Q: What does Boltzmann equation in r²SCAN give for Zn5OS4 in I-4m2?
A: The relative coherence contribution to the lattice thermal conductivity at room temperature (BTE, r2SCAN) is 1.40 %, the lattice thermal conductivity anisotropy κ_max/κ_min at room temperature (r2SCAN) is 1.27, the minimum over directions of the r2SCAN lattice thermal conductivity (LTC) at room temperature is 13.72 W/(m·K), the mode-averaged phonon linewidth normalized by frequency at room temperature with the r2SCAN meta-GGA is 2.1 % and the mean κ_lat at room temperature obtained by solving the phonon Boltzmann equation with r2SCAN force constants is 16.15 W/(m·K).

Q: What does Boltzmann equation in r²SCAN give for Rb3BS3 in P2_1/c?
A: The relative coherence contribution to the lattice thermal conductivity at room temperature (BTE, r2SCAN) is 42.01 %, the lattice thermal conductivity anisotropy ratio κ_max/κ_min at room temperature (BTE, r2SCAN) is 1.45, the minimum over directions of the lattice thermal conductivity κl at room temperature from r2SCAN Boltzmann transport is 0.38 W/(m·K), the average phonon broadening relative to mode frequency at room temperature from the BTE with the r2SCAN functional is 6.82 % and the average lattice thermal conductivity at room temperature (r2SCAN) is 0.46 W/(m·K).

Q: What does Boltzmann equation in r²SCAN give for Zn2VN3 in Cmc21?
A: The relative coherence contribution to the lattice thermal conductivity at room temperature (BTE, r2SCAN) is 0.67 %, the lattice thermal conductivity anisotropy ratio κ_max/κ_min at room temperature (BTE, r2SCAN) is 1.06, the minimum over directions of the lattice thermal conductivity κl at room temperature from r2SCAN Boltzmann transport is 26.92 W/(m·K), the average phonon broadening relative to mode frequency at room temperature from the BTE with the r2SCAN functional is 1.28 % and the average lattice thermal conductivity at room temperature (r2SCAN) is 27.6 W/(m·K).

Q: What does Boltzmann equation in r²SCAN+rVV10 give for Ag2In2Te3Se in C2?
A: The relative coherence contribution to the lattice thermal conductivity at room temperature (BTE, r2SCAN) is 8.41 %, the maximum-to-minimum directional phonon thermal conductivity ratio at room temperature from vdW-corrected r²SCAN is 1.09, the lowest directional κL at room temperature (r2SCAN+vdW) is 1.07 W/(m·K), the mode-averaged phonon linewidth normalized by frequency at room temperature in r2SCAN with van der Waals corrections is 6.2 % and the mean κ_lat at room temperature obtained by solving the phonon Boltzmann equation with r2SCAN force constants is 1.11 W/(m·K).